Calculated properties

When Ba4Sb5Sn2 (space group P2/m) (lattice fixed to that of Ba4Sn2Bi5) is calculated with DFT (r2SCAN), the avg. NN distance rNN is 3.210 angstrom and the mean radius of the first coordination shell around the antimony site is 3.620 angstrom.
We ran DFT (r2SCAN) on AlO4W (space group Cmmm) ((001) plane strained biaxially by +1.5%, remaining dimensions unchanged) and found that its avg. NN distance rNN is 1.921 angstrom, its min. W–1NN distance is 1.927 angstrom and its largest W–ligand distance in the first coordination shell is 2.014 angstrom.
We ran DFT (r2SCAN) on Cd5SeTe4 (space group I-4) (+6.75% [110]/[001] shear strain) and found that its avg. NN distance rNN is 2.749 angstrom, its min. Cd–1NN distance is 2.667 angstrom and its largest Cd–ligand distance in the first coordination shell is 2.867 angstrom.
When Mo6NbTa5 (space group Immm) (+5.4% [001]/[010] shear strain) is calculated with DFT (r2SCAN), the avg. NN distance rNN is 2.714 angstrom, the min. Mo–1NN distance is 2.710 angstrom and the largest Mo–ligand distance in the first coordination shell is 2.866 angstrom.
When RbZn4As3 (space group P4/mmm) (on the lattice of KZn4As3) is calculated with hybrid DFT (HSE06), the avg. NN distance rNN is 2.656 angstrom and the mean distance between the rubidium site and the 20 closest atoms is 3.913 angstrom.
When W5Ge3 (space group I4/mcm) (+4.5% shear strain between [100] and [001]) is calculated with DFT (r2SCAN), the avg. NN distance rNN is 2.562 angstrom, the min. Ge–1NN distance is 2.510 angstrom and the largest Ge–ligand distance in the first coordination shell is 2.881 angstrom.
When Mg2IrZnO6 (space group R3) (+4.5% shear strain between [11-20] and [0001]) is calculated with DFT (r2SCAN), the avg. NN distance rNN is 1.958 angstrom, the min. Ir–1NN distance is 1.924 angstrom and the largest Ir–ligand distance in the first coordination shell is 1.974 angstrom.
When SrBa2Te3 (space group P-3m1) (on the lattice of SrPb2Te3) is calculated with hybrid DFT (HSE06), the avg. NN distance rNN is 3.275 angstrom and the mean distance between the barium site and the 6 closest atoms is 3.333 angstrom.